La5IrS4 in I4/mmm was studied in r2SCAN+rVV10, where its bare intraband plasma frequency ħω_p equals 3.31 eV, its minimum Drude plasma frequency over polarization directions equals 2.63 eV, its energy of the lowest plasmon mode equals 11.64 eV, its α_s (opaque sample) equals 52 %, its luminous transmittance T_lum for a 10 nm thin film equals 63 % and its width of the energy range where the principal components of Re ε differ in sign equals 0.00 eV. Within r²SCAN, Rh4Ni3Si in No. 139 is found to have an enthalpy of formation of -0.21 eV per atom. Mo2FeAgO8 in No. 15 was studied in r2SCAN+U, where its cell volume per atom equals 14.8 Å³ per atom. Within r2SCAN+U, PuAc2O6 in No. 58 is found to have a magnetic moment of 0.22 μB/atom.